{"formula": "initially bare TiN(100), then modified (added Cl: 11.2 per nm²)", "case": "recoil ejection of TiCl from the surface, kick along the outward normal to the group TiCl as a whole, which has 1 Ti-N and 4 Ti-Cl bonds to the surface and whose Ti lies 2.28 Å below the highest atom, 0.71 nm² cell at 0 K", "xc": "r²SCAN", "bond length d_Ti–N to the substrate before the impulse [Å]": 2.17, "pre-kick mean Ti-Cl bond length to the surface [Å]": 2.35, "Ti-Cl bond length within the group before the kick [Å]": 2.28, "total Bader charge of the group before recoil [e]": 1.37, "pre-recoil Bader charge Q_B of the Ti that receives the kick [e]": 1.92, "average Bader charge on the bonded Cl neighbours prior to recoil [e]": -0.57}